Calculated properties

Compound, Case, Functional, Remark, Minimum energy thermochemically required for the reaction at 0 K [eV]
dissociative ionization of gaseous CH₃CHFCH₃ into CH₃CHFCH₂ + H⁺ + 2 e⁻ by electron impact, parent molecule: 2-fluoropropane, ωB97M-V//ωB97X-D3(BJ), -, 17.82
gas-phase ion-pair formation e⁻ + GeF4(thf) → GeF4⁻ + THF⁺ + e⁻, thf: tetrahydrofuran, r2SCAN-D4//ωB97X-D3(BJ), not checked against measurements, 8.00
formation of the CH₂FCH₂⁺/F⁻ ion pair (cation rearranged) in electron collisions with free CH₂FCH₂F molecules, "parent molecule: 1,2-difluoroethane", B2GP-PLYP-D3(BJ)//ωB97X-D3(BJ), not checked against measurements, 9.03
gas-phase ion-pair formation e⁻ + Fe(CO)4(OH2) → Fe(CO)3(OH2)⁻ (as loosely held pieces) + CO⁺ + e⁻, -, ωB97M-V//ωB97X-D3(BJ), not checked against measurements; the double hybrid and the other functionals disagree; a ground state's spin is unsure, 14.14
"gas-phase dissociative ionization e⁻ + Ru(C4H6)(CO)3 → Ru(CO)3⁺ + 1,3-C4H6 + 2 e⁻", ligand: butadiene, B2GP-PLYP-D3(BJ)//ωB97X-D3(BJ), not checked against measurements, 10.69
the gas-phase ion-pair formation e⁻ + Pb(OH) → Pb⁺ + OH⁻ + e⁻, -, B2GP-PLYP-D3(BJ)//ωB97X-D3(BJ), not checked against measurements, 8.07
the gas-phase dissociative electron attachment e⁻ + Zr(OtBu)3 → Zr(OtBu)2 + OtBu⁻, -, B2GP-PLYP-D3(BJ)//ωB97X-D3(BJ), not checked against measurements, 3.62
gas-phase electron-impact dissociative ionization Ir(C₂H₄) + e⁻ → C₂H₄⁺ + Ir + 2e⁻, -, ωB97M-V//ωB97X-D3(BJ), "not checked against measurements; unsure, as CCSD(T) disagrees; includes a large, rough spin-orbit shift", 12.13
loss of O⁻ from RuO(OH) on gas-phase electron attachment to leave neutral Ru(OH), -, CCSD(T)//ωB97X-D3(BJ), not checked against measurements; some of this molecule's thresholds have a large triples correction; a ground state's spin is unsure, 4.15
gas-phase ion-pair dissociation e⁻ + BO₂ → BO⁻ + O⁺ + e⁻, -, CCSD(T)//ωB97X-D3(BJ), not checked against measurements, 16.40
the gas-phase dissociative electron attachment e⁻ + SiH3I → SiH2I⁻ + H, -, r2SCAN-D4//ωB97X-D3(BJ), not checked against measurements, 1.59
dissociative ionization of gaseous SeO₂Br₂ into SeOBr₂ + O⁺ + 2 e⁻ by electron impact, -, ωB97M-V//ωB97X-D3(BJ), not checked against measurements, 15.98
gas-phase dissociative electron attachment e⁻ + SbH2(tBu) → SbH2⁻ + tBu, -, r2SCAN-D4//ωB97X-D3(BJ), not checked against measurements, 0.49
gas-phase dissociative ionization e⁻ + ZrMeF2 → ZrF2 + CH3⁺ + 2 e⁻, -, B2GP-PLYP-D3(BJ)//ωB97X-D3(BJ), not checked against measurements; a ground state's spin is unsure, 12.97
the gas-phase dissociative ionization e⁻ + IrH(PF3)3 → Ir(PF3)3⁺ + H + 2 e⁻, -, r2SCAN-D4//ωB97X-D3(BJ), not checked against measurements, 10.91
the gas-phase dissociative electron attachment e⁻ + AlMe2(iPr) → AlMe(iPr)⁻ + CH3, -, PBE0-D3(BJ)//ωB97X-D3(BJ), not checked against measurements, 2.51
gas-phase ion-pair dissociation e⁻ + C₂F₃Br → CF₂CBr⁺ + F⁻ + e⁻, parent molecule: bromotrifluoroethylene, PBE0-D3(BJ)//ωB97X-D3(BJ), not checked against measurements; a ground state's spin is unsure, 10.96
loss of Cl⁻ from NbOCl on gas-phase electron attachment to leave neutral NbO, -, ωB97M-V//ωB97X-D3(BJ), not checked against measurements, 0.98
gas-phase ion-pair dissociation e⁻ + NOI → NI⁺ + O⁻ + e⁻, -, ωB97M-V//ωB97X-D3(BJ), not checked against measurements; spin-contaminated, 13.79
gas-phase dissociative ionization e⁻ + AuMe(C2H4) → AuMe⁺ + C2H4 + 2 e⁻, -, PBE0-D3(BJ)//ωB97X-D3(BJ), not checked against measurements, 10.59
gas-phase ion-pair formation e⁻ + InMe(NCO) → In(NCO)⁻ + CH3⁺ + e⁻, -, CCSD(T)//ωB97X-D3(BJ), not checked against measurements, 9.75
gas-phase dissociative electron attachment e⁻ + Te(iPr)Cl → TeCl⁻ + iPr, -, ωB97M-V//ωB97X-D3(BJ), not checked against measurements, -0.23
the gas-phase dissociative electron attachment e⁻ + OsOCl2 → OsOCl⁻ + Cl, -, B2GP-PLYP-D3(BJ)//ωB97X-D3(BJ), not checked against measurements, 1.60
electron-induced dipolar dissociation of gaseous MgCl(NH₂) into MgCl⁺ and NH₂⁻, -, B2GP-PLYP-D3(BJ)//ωB97X-D3(BJ), not checked against measurements, 10.59
gas-phase dissociative electron attachment e⁻ + SiMe3(NHMe) → SiMe2(NHMe) + CH3⁻, -, CCSD(T)//ωB97X-D3(BJ), not checked against measurements, 3.83
gas-phase dissociative electron attachment e⁻ + TiEtCl → TiCl + C2H5⁻, -, CCSD(T)//ωB97X-D3(BJ), not checked against measurements, 2.93
gas-phase dissociative electron attachment e⁻ + TiEtCl2 → TiCl2 + C2H5⁻, -, PBE0-D3(BJ)//ωB97X-D3(BJ), not checked against measurements, 2.71
gas-phase dissociative ionization e⁻ + MoEtCl → MoCl + C2H5⁺ + 2 e⁻, -, ωB97M-V//ωB97X-D3(BJ), not checked against measurements, 10.46
gas-phase dissociative electron attachment e⁻ + Si(nPr)Cl2 → SiCl2 + nPr⁻, -, B2GP-PLYP-D3(BJ)//ωB97X-D3(BJ), not checked against measurements, 2.07
the gas-phase dissociative ionization e⁻ + VOCl → VO + Cl⁺ + 2 e⁻, -, PBE0-D3(BJ)//ωB97X-D3(BJ), not checked against measurements, 17.27
gas-phase EI fragmentation Si₂H₃ + e⁻ → [SiHSiH]⁺ + H + 2e⁻, parent molecule: disilenyl radical, ωB97M-V//ωB97X-D3(BJ), not checked against measurements, 10.05
the gas-phase dissociative electron attachment e⁻ + WO2(NEtMe)2 → WO(NEtMe)2⁻ + O, -, PBE0-D3(BJ)//ωB97X-D3(BJ), not checked against measurements, 6.84